Calculated properties

Within TPSS, rock-salt hafnium(III) nitride (space group #225) (-1.2% equibiaxial strain in (001)) is found to have a density of electronic states g(E) within roughly 0.2 eV on either side of the Fermi level of 0.292 states/eV per atom and a mean Fermi speed of 11.15 10⁵ m/s.

Ge3C (space group P3m1) (at 12 GPa) was studied in PBEsol+D3+SOC, where its density of electronic states g(E) within roughly 0.2 eV on either side of the Fermi level equals 0.201 states/eV per atom.

A sheet of MnFeTe2 (-1% uniaxial strain in its plane, at right angles to a shortest lattice vector) was studied in PW91, where its density of electronic states g(E) within roughly 0.2 eV on either side of the Fermi level equals 0.610 states/eV per atom, its spin polarization ratio near the Fermi energy equals 53.72 % and its max. atomic spin moment m_s equals 2.075 μ_B.

Within LAK, ZrWN2 (space group #123) is found to have a density of electronic states g(E) within roughly 0.2 eV on either side of the Fermi level of 0.482 states/eV per atom and a mean Fermi speed of 6.222 10⁵ m/s.

Ru7Pt3 (space group #38) was studied in DFT (LDA), where its density of electronic states g(E) within roughly 0.2 eV on either side of the Fermi level equals 1.015 states/eV per atom.

PrRh3C2 (space group P6/mmm) was studied in DFT-PBE (remark: doubtful), where its density of electronic states g(E) within roughly 0.2 eV on either side of the Fermi level equals 1.319 states/eV per atom.

niobium monophosphide (space group #187) was studied in DFT (LDA), where its density of electronic states g(E) within roughly 0.2 eV on either side of the Fermi level equals 0.264 states/eV per atom.

NaCl-type lanthanum monosulphide (at 2 GPa) was studied in DFT-PBE, where its density of electronic states g(E) within roughly 0.2 eV on either side of the Fermi level equals 0.568 states/eV per atom, its mean Fermi speed equals 6.979 10⁵ m/s, its unscreened plasma energy averaged over polarisation directions equals 5.803 eV and its ρ × λ (directional average) equals 11.09 10⁻¹⁶ Ω m².